Simulation summary

Formula & Space group & Method & Result \\
\hline
V$_2$Pt$_9$In & P4/mmm & r²SCAN & V$_{zz}$(V) -3.34 ×10²¹ V/m²; quadrupole asymmetry parameter for vanadium 0.00; magnitude of C$_Q$(V) 4.20 MHz; highest V NQR frequency 0.900 MHz; V$_{zz}$(In) 3.10 ×10²¹ V/m²; quadrupole asymmetry parameter for indium 0.00 \\
GaCrMoO6 & P42nm & r²SCAN+U shifted to the HSE06 gap & theoretical optical absorption onset relative to E$_g$ 0.04 eV; direct absorption onset at α = 10 μm⁻¹ 2.90 eV; 589 nm absorption coefficient due to k-conserving transitions 0.00 per μm; ideal solar cell efficiency for a 0.5 μm thick absorber with direct absorption only 15.9 % \\
MgRuAs & P-62m & r²SCAN & volume 16 A^3/atom \\
AmSF & P4/nmm & r²SCAN & absolute local spin moment on Am including SOC 5.49 μ_B; absolute local spin moment on S including SOC 0.14 μ_B; net spin moment with SOC 5.84 μB per formula unit \\
Co2HfAl & Fm-3m & r²SCAN & real part of the dielectric constant at a wavelength of 633 nm 9.1; imaginary relative permittivity (2nk) at 633 nm 18 \\
MgAs$_2$ & P2$_1$/c & r²SCAN+rVV10 & elastic stiffness constant C$_{44}$ 10.8 GPa; elastic stiffness constant C$_{55}$ 21.5 GPa; elastic stiffness constant C$_{66}$ 22.5 GPa; elastic stiffness constant C$_{15}$ -1.0 GPa; elastic stiffness constant C$_{25}$ 4.1 GPa; elastic stiffness constant C$_{35}$ -0.2 GPa \\
TiNbB$_4$ & P6/mmm & r²SCAN & width of the hyperbolic region 0.00 eV; mean interband ε″ (800–2500 nm) 26 \\
Tl$_3$Zn$_2$Cl$_2$F$_5$ & I4/mmm & r²SCAN+rVV10 shifted to the HSE06 gap & RI (long-wavelength limit) 1.97; optical dielectric constant 3.90; refractive index at 589 nm 2.03; Δn (long-wavelength limit) 0.036; Δn(589 nm) 0.043; reciprocal dispersive power 25 \\
La2Zn3Al5 & Ibam & r²SCAN & reflectivity (450 nm) 60 %; reflectivity (550 nm) 58 %; reflectivity (633 nm) 59 %; reflectivity (650 nm) 58 % \\
Zr$_4$CNS$_2$ & P-3m1 & r²SCAN & partial DOS of Zr 4d states at E$_F$ per eV and Zr atom 0.63; partial DOS of C 2p states at E$_F$ per eV and C atom 0.058; partial DOS of N 2p states at E$_F$ per eV and N atom 0.067; partial DOS of S 3p states at E$_F$ per eV and S atom 0.073 \\
HfTaCu$_2$Si$_4$ & P4mm & r²SCAN & silicon 3p occupation number per atom 2.9; band center ε_3p − E$_F$ of occupied Si states -4.00 eV \\
NiRh$_2$Ir & Pmmm & r²SCAN & N(E$_F$) with SOC 1.14 per eV per atom; SOC-corrected cohesive energy 5.37 eV/atom \\
CsFePaO5 & C2/c & r²SCAN+U & V$_{zz}$(Cs) 13.9 ×10²¹ V/m²; quadrupole asymmetry parameter for cesium 0.97; magnitude of C$_Q$(Cs) 1.15 MHz; highest Cs NQR frequency 0.221 MHz; V$_{zz}$(Fe) 4.71 ×10²¹ V/m²; quadrupole asymmetry parameter for iron 0.03 \\
Y6GeAs2Se3 & C2/m & r²SCAN & yttrium 4d occupation number per atom 2.0; germanium 4s occupation number per atom 1.3; band center ε_4s − E$_F$ of occupied Ge states -8.49 eV; germanium 4p occupation number per atom 3.3; band center ε_4p − E$_F$ of occupied Ge states -1.99 eV; arsenic 4s occupation number per atom 1.5 \\
GdYPt$_4$Sn$_2$ & P-6m2 & r²SCAN & absolute local spin moment on Gd including SOC 7.02 μ_B \\
BaC2S2O6F6 & C2/c & r²SCAN+rVV10 shifted to the HSE06 gap & direct absorption onset at α = 1 μm⁻¹ 8.62 eV; theoretical optical absorption onset relative to E$_g$ 0.09 eV; direct absorption onset at α = 10 μm⁻¹ 9.27 eV; 589 nm absorption coefficient due to k-conserving transitions 0.00 per μm; ideal solar cell efficiency for a 0.5 μm thick absorber with direct absorption only 0.0 % \\
La5SbTe4 & I4/mmm & r²SCAN+rVV10 & enthalpy of formation -1.8 eV/atom \\
Ca2CuGa7 & P-4m2 & r²SCAN & ħω_p 4.91 eV; √⟨v_F²⟩ 8.88 ×10⁵ m/s; resistivity–mean free path product (ρλ) 18.9 ×10⁻¹⁶ Ω m²; minimum plasma energy ħω_p 2.29 eV; max. plasma freq. 5.79 eV; resistivity–mean free path product along the best axis 13.9 ×10⁻¹⁶ Ω m² \\
MnRh$_4$CuAl$_2$ & P4/mmm & r²SCAN & mean Bader atomic volume of manganese 9.8 Å^3; mean Bader atomic volume of rhodium 18.7 Å^3; mean Bader atomic volume of copper 10.5 Å^3; mean Bader atomic volume of aluminum 5.5 Å^3 \\
La$_3$Mg$_7$Cu$_4$ & C2/m & r²SCAN & elastic stiffness constant C$_{11}$ 70.0 GPa; elastic stiffness constant C$_{12}$ 49.3 GPa; elastic stiffness constant C$_{13}$ 29.7 GPa; elastic stiffness constant C$_{22}$ 66.8 GPa; elastic stiffness constant C$_{23}$ 43.7 GPa; elastic stiffness constant C$_{33}$ 67.0 GPa \\
Ti$_6$O$_{11}$ & P-1 & r²SCAN+U & nearest-neighbour bond length d(Ti–O) 1.87 angstrom \\
LaSbO$_2$Se & Cmcm & r²SCAN & V$_{zz}$(La) 4.38 ×10²¹ V/m²; quadrupole asymmetry parameter for lanthanum 0.29; magnitude of C$_Q$(La) 21.8 MHz; highest La NQR frequency 4.64 MHz; V$_{zz}$(Sb) -23.5 ×10²¹ V/m²; quadrupole asymmetry parameter for antimony 0.11 \\
CoAl$_2$ & Fddd & r²SCAN & perceptual lightness L* 71; redness (a*) 3; CIELAB yellow-blue coordinate b* 2; chroma in the CIE L*a*b* colour space 3 \\
La2Pd6Si & R-3m & r²SCAN & avg. Bader charge (La) 1.59 e; avg. Bader charge (Pd) -0.63 e; avg. Bader charge (Si) 0.62 e \\